Calculated properties

trigonal hafnium manganese oxide HfMn₂O₆ (space group P3̄1m) by mTASK (remark: not the ground state) => maximum site-projected spin moment 3.117 μB